With PBEsol, with HSE06's band energies, we obtain for InAlO₃ (P6₃/mmc) a μ(m*_DOS/m_0)^(3/2) for holes of 140 cm² V⁻¹ s⁻¹ and a hole mobility perpendicular to the c axis in a tetragonal, trigonal or hexagonal crystal of 7 cm² V⁻¹ s⁻¹. With r2SCAN meta-GGA, we obtain for the (10-10) TbMn₆Sn₄Ge₂ surface (P6/mmm) a surface energy γ of 1.01 J m-2. Calculations on Sc5Bi4Se (I4/mmm) with r2SCAN meta-GGA yield a theoretical E_gap of 0.00 eV. Calculations on RbLaS2 (R-3m) (temperature: 300) with Boltzmann equation in PET-OMat, on a structure that the potential relaxed and DFT didn't yield a MLIP-BTE ⟨κ_lat⟩ at room temperature of 2.60 W/m·K, a BTE-calculated κ_latt in the direction of easiest heat flow at room temperature (ML interatomic potential) of 3.10 W/m·K, a lowest directional lattice thermal conductivity at room temperature from the Boltzmann transport equation with a machine-learning interatomic potential of 1.60 W/m·K, a highest-to-lowest directional ratio of lattice thermal conductivity κ_l at room temperature obtained by solving the BTE with a machine learning potential (MLP) of 1.94, a MLIP-BTE average κ_lat at room temperature with no isotope scattering of 2.61 W/m·K and an average phonon broadening relative to mode frequency at room temperature from the BTE with a machine-learning force field of 2.58 %. Calculations on Sr₂GaTaO₆ (strontium gallium tantalate) (I4/m) with Meep, on r2SCAN+U with the gap of HSE06 yield a WGP ER (λ = 193 nm) of 18.1 dB and a TM transmittance of the wire-grid polarizer at 193 nm of 10 %. With r2SCAN meta-GGA, we obtain for In₅As₃S₃ (Pmm2) a theoretical smallest valence-to-conduction band separation at the same k-point of 0.66 eV. Calculations on CaSc2O4 (Pnma) with Boltzmann equation in r2SCAN yield a coherence fraction κ_C/(κ_P + κ_C) at room temperature from r2SCAN BTE calculations of 9.73 %, a lattice thermal conductivity anisotropy ratio κ_max/κ_min at room temperature (BTE, r2SCAN) of 2.41, a smallest principal value of the lattice thermal conductivity tensor at room temperature from the Boltzmann transport equation with r²SCAN of 4.74 W/m·K, an average frequency-normalised phonon broadening at room temperature at the r2SCAN level of 1.8 % and a r2SCAN BTE lattice thermal conductivity at room temperature, averaged over x, y and z of 7.01 W/m·K. Calculations on the (01-11) surface of BaMn2Bi2 (P-3m1) with r2SCAN meta-GGA yield a surface energy γ of 0.63 J m-2. With Boltzmann equation in r2SCAN+U, with Nd's mass set to 87.6, we obtain for NdCu₃Fe₄O₁₂ (Im-3) (temperature: 300, mass of: Nd, mass: 87.6) a mean phonon Γ/ω at room temperature (r2SCAN+U BTE, atomic mass of one species altered) of 1.40 % and a τ_4ph⁻¹/τ_tot⁻¹ of heat-carrying modes (300 K, BTE, r²SCAN+U, modified mass for one element) of 4.4 %. With r2SCAN meta-GGA, we obtain for Al₃BN₄ (Pmn2₁) a compression modulus of 241 GPa. Calculations on CaSmMgNbO₆ (Pc) with Boltzmann equation in r2SCAN yield a coherence fraction κ_C/(κ_P + κ_C) at room temperature from r2SCAN BTE calculations of 14.43 %, a lattice thermal conductivity anisotropy ratio κ_max/κ_min at room temperature (BTE, r2SCAN) of 1.19, a smallest principal value of the lattice thermal conductivity tensor at room temperature from the Boltzmann transport equation with r²SCAN of 3.07 W/m·K, a r2SCAN BTE mode-averaged phonon linewidth normalized by frequency at room temperature of 2.45 % and a κ_l,avg at room temperature (r²SCAN) of 3.4 W/m·K. With r2SCAN meta-GGA, we obtain for the (101) Mn₆FeRh surface (P4/mmm) a surface energy γ of 2.03 J m-2. With HSE06 hybrid DFT, we obtain for CuGa₂AsSe₂ (I-4m2) a theoretical smallest valence-to-conduction band separation at the same k-point of 0.93 eV. With r2SCAN+rVV10, we obtain for the (10-14) NaTaN₂ surface (R-3m) a surface energy γ of 1.13 J m-2. With r2SCAN meta-GGA, we obtain for Tb₇Cu₃Te₁₂ (P1) a largest principal value of the r2SCAN BTE lattice thermal conductivity tensor at room temperature of 1.58 W/m·K. Calculations on the (0001) surface of Rh3Pd2 (R-3m) with r2SCAN+rVV10 yield a surface energy γ of 1.80 J m-2.